Simulation summary

We ran r2SCAN on Ca4I5Br3 (Cm, monoclinic) and found that its theoretical band-gap energy is 4.03 eV.

We ran MS2 on OsFeNi2B4 (Pm, monoclinic) and found that its theoretical band-gap energy is 0.00 eV.

We ran r2SCAN+D3(BJ) on a two-dimensional structure of AsSbSe2Te (R3m, rhombohedral) (2 layers) and found that its theoretical band-gap energy is 0.60 eV.

We ran GW (G₀W₀@PBE) on CoBr3 (P63/mcm) and found that its theoretical band-gap energy is 1.34 eV.

When a two-dimensional structure of Sb2SSeTe (R3m, rhombohedral) (2 layers) is calculated with HSE06@PBE, the theoretical band-gap energy is 0.58 eV.

We ran HSE06 on a (111)-oriented surface of Sr2FeH6 (Fm-3m, cubic) (12.9 Å film) (remark: doubtful) and found that its theoretical band-gap energy is 2.77 eV.

We ran PBE on a (11-20)-oriented surface of O3-sodium ferrite (4.6 Å film) (remark: not the ground state) and found that its theoretical band-gap energy is 0.00 eV.

When the (100) surface of tetragonal CsO2 (I4/mmm) (11.2 Å film) is calculated with PBE+D3, the theoretical band-gap energy is 0.00 eV.

When a sheet of BiSbSe3 (Cm) (2 layers) is calculated with PBE+D3(BJ), the theoretical band-gap energy is 0.49 eV.

We ran r2SCAN on a (100)-oriented surface of Zr3Si2 (P4/mbm, tetragonal) (10.7 Å film) and found that its theoretical band-gap energy is 0.00 eV.

When a (10-10) film of Al6C3SeS2 (about 10 Å thick ({11-20} on the underlying hexagonal axes), with Sc for the outermost Al) is calculated with PBE, the theoretical band-gap energy is 1.50 eV.

When YAlN2 (P3m1, trigonal) is calculated with PBEsol, the theoretical band-gap energy is 1.92 eV.

We ran PBEsol on a (010)-oriented surface of Cd2SSe (Pmc21, orthorhombic) (14.6 Å film) and found that its theoretical band-gap energy is 1.05 eV.

When Cs3KAg4O4 (Imm2, orthorhombic) is calculated with HSE06, the theoretical band-gap energy is 2.85 eV.

In experiments on bulk CsCl (Pm-3m), the band gap is 8.3 eV. We ran PBE on the (110) surface of alpha-CsCl (Pm-3m) (11.5 Å film) (remark: doubtful) and found that its theoretical band-gap energy is 4.76 eV.

We ran PBEsol on the (001) surface of GeSiO4 (P21/c) (9.4 Å film) and found that its theoretical band-gap energy is 2.48 eV.